Simulation summary

| formula | space group | case | theory | remark | result | observed |
|---|---|---|---|---|---|---|
| GaIn2SbAs2 | P3m1, no. 156 | - | DFT (PBEsol) | - | mean atomic volume 28.5 Å^3/atom | - |
| SiGe2N4 | P2_1/m, no. 11 | Al at the Si position, 1 of 4 replaced | DFT (PBE) | doubtful: the moment doesn't fit the electron count, so bands are partly filled on this k-mesh | computed largest energy gap near the Fermi level 2.491 eV; computed HOMO-LUMO energy gap ΔE_HL 0.000 eV | - |
| ZnGeN2 | R3m | (11-20) surface, 9.7 Å film | DFT (PBE) | - | ionisation energy 5.34 eV | - |
| Ni3Al4 | C2/m | - | DFT (PBE) | - | a-axis lattice constant 11.45 Å; length of lattice vector b 3.884 Å; unit-cell parameter c 4.786 Å; crystal density 4.650 g/cm^3; average nearest-neighbour interatomic distance 2.416 Å; lattice angle β of the conventional cell 107.6 degrees | - |
| B1 ZnO | - | (001)-oriented surface, d_slab = 6.4 Å | DFT (PBEsol) | - | CBM depth below vacuum 4.43 eV | ZnO (P63mc): electron affinity = 4.2 eV (approximate) |
| epsilon-SnAg3 | - | Sb at the Sn position, Sb doping level: 12.5% | DFT (PBEsol) | - | a-axis lattice constant 4.759 Å; length of lattice vector b 5.963 Å; unit-cell parameter c 5.140 Å; mean dopant–neighbour distance over the 12 closest atoms 2.977 Å; volume change per atom 0.410 % | - |
| cubic Laves phase Al2Sc | - | - | DFT (PBE) | doubtful | electronic density of states near the Fermi level (within about 0.4 eV) 0.546 states/eV per atom | - |
| ilmenite-type MgGeO3 | - | neutral vacant Ge site, 40 atoms/cell | PW91 | - | net spin magnetization integrated over the cell 4 μ_B; maximum site-projected spin moment 0.606 μ_B | - |